Computed values

Crystal & Space group & Functional & Remark & ΔH_mix relative to Ag3InP2O8 (C2/m) and Cu3InP2O8 (C2/m) [meV/atom] \\
\hline
Cu2AgInP2O8 & C2/m & hybrid DFT (HSE06) & doubtful: the cell and its end members may not have kept one structure & -0.413 \\